First-principles data

Formula & Space group & Case & Functional & Remark & Local Arrhenius slope −kB ∂ln D/∂(1/T) at 300 °C for net-transport, non-tracer D of Mo along c [eV] & log₁₀(Dc / cm² s⁻¹) for net Mo transport at 100 °C (non-tracer) & log₁₀(Dc / cm² s⁻¹) for net Mo transport at 300 °C (non-tracer) & log₁₀(Dc / cm² s⁻¹) for net Mo transport at 400 °C (non-tracer) \\
\hline
monoclinic Mo₃Al₈ & C2/m & 0.2 at% Al above stoichiometry, axes chosen so that β = 101° & PBEsol + transition-state theory with r²SCAN vibrations & the same calculation in r2SCAN missed its lab check on diffusion in compounds; a lower path may exist & 4.53 & -61.9 & -40.5 & -34.6 \\